DFT results

Q: What does PBEsol on r²SCAN geometries give for substitutional tin on an hafnium site in a-Hf₄₁Si₁₁N₄₈ (mean over sites) (remark: not checked against measurements; a learned potential made the glass; some hops differ from the host atom's; sites were chosen for an easy hop of the host's atom)?
A: The binding energy to a neighbouring Hf vacancy (positive if they attract) is 0.26 eV.